compound & symmetry & system & theory & result \\
\hline
tetragonal BaRu$_{2}$P$_{2}$ & I4/mmm & lattice parameters set to BaRu$_{2}$As$_{2}$ values & GGA-PBE & ⟨d$_{NN}$⟩ 2.607 angstrom; mean distance between the phosphorus site and the 4 closest atoms 2.365 angstrom \\
rhombohedral NbZrC$_{2}$ & R$\bar{3}$m & lattice parameters set to HfZrC$_{2}$ values & GGA-PBE & ⟨d$_{NN}$⟩ 2.321 angstrom; mean distance between the niobium site and the 6 closest atoms 2.302 angstrom \\